Simulation summary

Calculations on AlB2N3 in I-4m2 with HSE12 yield a calculated E_g (direct) of 5.420 eV.
Calculations on ordered MgS0.5Te0.5 in P3m1 with PBEsol yield a calculated E_g (direct) of 1.446 eV.
With B1WC, we obtain for Ga3NP2 in Imm2 (-0.8% biaxial strain in the (001) plane) a calculated E_g (direct) of 1.212 eV.
With PBEsol, we obtain for ordered Cs0.5Rb0.5H2As in Pm a calculated E_g (direct) of 1.415 eV.
With GW (G0W0 from HSE06), we obtain for O8SiTiZr2 in Cmm2 a calculated E_g (direct) of 4.406 eV.
With r2SCAN+D3(BJ), we obtain for ordered HfS0.6SeTe0.4 in P3m1 (+4.5% (0001) biaxial strain, out-of-plane dimension fixed) a calculated E_g (direct) of 0.556 eV.
With r2SCANh, we obtain for tetragonal PTO in P4mm ((110) in-plane biaxial strain of +3%) a calculated E_g (direct) of 3.854 eV.
With SOGGA11-X, we obtain for AgCl6Na2Y in R3 a calculated E_g (direct) of 7.554 eV.